Computed values

SiH<sub>4</sub>* → SiH<sub>3</sub>* + H* on F-precovered, Si-terminated Mo<sub>3</sub>Si(110) (17.7 F/nm²) (supercell area of 1.35 nm²) was studied in RPBE//rev-vdW-DF2 (remark: the barrier may be too high, as the path starts above the reactants' lowest state; the surface itself rearranges; the layer rearranges into a higher form than its reference, and a lower one may exist), where its transition-state energy relative to the gas-phase reactant equals 3.08 eV.
Within PBE0-D3(BJ)/SMD//B3LYP-D4 with no outer waters, the aqueous conversion of [Pb(C6H6O7)(H2O)5] (distorted pentagonal pyramidal, singlet, ligand bound by 1 carboxyl O, protonated at alcohol O and carboxyl O) to [Pb(C6H6O7)(H2O)3] (square pyramidal, singlet, ligand bound by 1 alcohol OH and 1 carboxyl O, protonated at carboxyl O and coordinated alcohol O) (balanced by liquid water; ligand, in any protonation state: citrate) (remark: not checked against measurements) is found to have a ΔG⦵ at 25 °C of -7.6 kJ mol⁻¹.
Within LAK on r2SCAN geometries, an In atom (bonded to 5 O; 2.24 Å from the defect) at an O vacancy (charge +2; the missing O was bonded to 1 In and 2 Zn; nearest metals In at 2.2 Å, Zn at 2.7 Å, Zn at 2.8 Å, Zn at 2.8 Å and Zn at 3.0 Å) in amorphous In-Ga-Zn oxide (In:Ga:Zn = 5:1:6) (remark: such values missed their lab check, which had only other elements; a learned potential made the glass; includes a lasting rearrangement of the glass; the sign means little, as η is near 1) is found to have an indium-115 quadrupolar coupling C_Q of 296 MHz.
The etch step (*C)2(*CH)CH + O(g) → (*C)2(*CH)C• + OH(g) (O• taking H) on diamond(100)-(2×1) surface whose dimer atoms each carry one H (1.01 nm² supercell) was studied in rev-vdW-DF2//r2SCAN+rVV10 (remark: r2SCAN+rVV10 missed its lab check on barriers; a spin crossing wasn't calculated; no saddle was found; other bonds change too; semilocal DFT tends to lower or remove radicals' barriers), where its overall barrier including desorption (largest rise from any state to a later one) equals 1.20 eV.
Within HSE06, Ga on Zr's site next to N on O's site in monoclinic ZrO2 (space group P21/c) (charge +1, spin 1/2, on the O site with 3 Zr at a mean 2.09 Å, about C1 symmetry, nucleus: O with 1 N at 1.38 Å and 3 Zr at 2.18 to 2.38 Å, 1.38 Å from the atom with the most spin) (remark: this charge is never the stable one) is found to have a ¹⁷O HFC principal value A<sub>ii</sub> (lowest in magnitude) of 10.4 MHz, an oxygen-17 hyperfine interaction tensor eigenvalue with the middle absolute value of 14.6 MHz, a ¹⁷O HFC principal value A<sub>ii</sub> (greatest in magnitude) of -69.1 MHz and a core contribution to the ¹⁷O Fermi contact term of 20.6 MHz.
A Cl atom (bonded to Si, and to Rh of the surface; one of 3 alike) of intact adsorbed SiHCl3 on clean Rh(111) (adsorbed at an areal density of 1.01/nm²) was studied in r2SCAN+rVV10 (remark: at best metastable, as a reacted form is lower), where its interatomic distance between bonded Cl and Si atoms equals 2.04 Å, its r(Cl_ads–Rh_surf) equals 2.80 Å and its height h above the top non-H atom of the adsorbate-free slab equals 2.8 Å.
Within PBEsol on r2SCAN+rVV10 geometries, the 10-cation-layer rutile (P42/mnm) GeO<sub>2</sub>(101) slab in vacuum (clean slab) (remark: not checked against measurements) is found to have a surface formation energy (mean of both faces) of 1.61 J/m², an energy above the bulk P42/mnm rutile phase of 232.8 meV per cation and a magnitude of the vacuum-level offset between the two faces of 0.01 eV.
Within r2SCAN+rVV10, an antiparallel bilayer of GaSe-type AlSe on GaSe with its upper layer shifted 5/6 of the cell's long diagonal from AbbA AccA stacking (sites lettered from the bottom, anions in capitals, strained to a common lattice, AbbA BaaB is at 1/3) (remark: not checked against measurements) is found to have a ΔE relative to AbbA BaaB stacking of 39.72 meV per unit cell, an interlayer separation measured between the facing planes of atoms of 3.696 Å and a potential step ΔV (upper minus lower vacuum) of 22.0 mV.
S at the Σ7 (0001) twist grain boundary in hcp Ru (1 solute atom per 1.33 nm²) was studied in PBEsol (remark: the same calculation in r2SCAN missed its lab check), where its segregation energy at the most stable site, relative to a substitutional site in bulk Ru (negative = favorable segregation) equals -1.46 eV.
Within r2SCAN on r2SCAN+rVV10 geometries, reacted GeH4 (split into GeH (on Ta) and 3 × H (on Ta)) on clean Ta(110) (adsorbed at an areal density of 0.81/nm²) (remark: other products may be lower) is found to have a post-adsorption work function φ of 4.83 eV.
An O atom (bonded to 1 In and 3 Zn; 2.96 Å from the defect) at an O vacancy holding two H (charge +2; as one H on metal and a hydroxyl; the missing O was bonded to 2 In, 1 Ga and 1 Zn; nearest metals In at 2.2 Å, Zn at 2.2 Å, In at 2.3 Å, Ga at 2.3 Å and In at 3.4 Å) in amorphous In-Ga-Zn oxide (In:Ga:Zn = 5:1:3) was studied in r²SCAN (remark: such values missed their lab check; a learned potential made the glass), where its ¹⁷O quadrupolar coupling constant C_Q equals -1.67 MHz and its asymmetry parameter of the nuclear quadrupole interaction equals 0.69.
the aqueous cleavage of the Ti-O bond of Ti(OH)3-OTi(OH)3 (a cluster model of TiO2) by HO2⁻ (keeping its O-O bond) (3 further explicit waters, etchant at 1 mol/L, a path on which the metal first binds the new group) was studied in ωB97M-V/SMD//B3LYP-D4 (remark: this method missed its lab check; includes the metal's uptake of water; the metal may hold too few waters; forms with a further bridge, which can be much lower, were left out), where its TS4 electronic energy relative to infinitely separated reactants (Ti-O bond scission) equals -123.3 kJ mol⁻¹.